{"formula": "monoclinic hafnium oxide", "case": "substitutional iron on the hafnium site, charge +2, spin 3, about C1 symmetry, nucleus: O with 1 Fe at 2.04 Å and 3 Hf at 2.11 to 2.22 Å, 2.04 Å from the atom with the most spin", "xc": "DFT-HSE06", "remark": "a lower, rearranged state exists", "¹⁷O A_iso [MHz]": -11.5, "¹⁷O dipolar hyperfine coupling T (A∥ = a_iso + 2T) [MHz]": -2.97, "CQ(¹⁷O) [MHz]": -1.82, "EFG asymmetry parameter η": 0.30, "∫(ρ↑ − ρ↓) dV over the atom's Voronoi cell [electrons]": 0.124, "atomic s spin population ρs (PAW sphere) [electrons]": 0.009}
{"formula": "α-quartz silica", "case": "vacant oxygen site complexed with substitutional aluminum on the silicon site, charge 0, spin 1/2, about C1 symmetry, nucleus: O with 1 Si at 1.60 Å and 1 Al at 1.69 Å, 3.93 Å from the atom with the most spin", "xc": "DFT-HSE06", "remark": "this charge is never the stable one", "¹⁷O A_iso [MHz]": -14.1, "¹⁷O dipolar hyperfine coupling T (A∥ = a_iso + 2T) [MHz]": -2.27, "CQ(¹⁷O) [MHz]": -4.02, "EFG asymmetry parameter η": 0.16, "∫(ρ↑ − ρ↓) dV over the atom's Voronoi cell [electrons]": 0.017, "atomic s spin population ρs (PAW sphere) [electrons]": 0.002}